DFT results

tetragonal Ga5Co2Hf (100) surface (space group No. 139), 5.9 Å film | PBEsol+DMFT | calculated band gap: 0.00 eV
orthorhombic SrAsF (space group No. 63) | MS1 | calculated band gap: 0.00 eV
TaMo3W4B4 (space group Amm2) | HSE | calculated band gap: 0.00 eV
triclinic HgZn3BeTe5 (space group No. 1) | HSEsol | calculated band gap: 1.92 eV